Computed values

DFT-HSE06 predicts that monoclinic Mg<sub>2</sub>SiGeN<sub>4</sub> (Pc) (remark: doubtful: it includes the strain energy of another functional's geometry) has an alloy formation enthalpy from the Pna21 parent compounds MgSiN<sub>2</sub> and MgGeN<sub>2</sub> of 2.549 meV/atom.